Ni(NH₂SO₃)₂·4H₂O (#2)
functional: r²SCAN+U+rVV10
mean Bader basin volume V_Bader of N: 13.0 Å³
mean Bader basin volume V_Bader of H: 2.1 Å³
mean Bader basin volume V_Bader of Ni: 9.1 Å³
mean Bader basin volume V_Bader of S: 4.0 Å³
mean Bader basin volume V_Bader of O: 16.8 Å³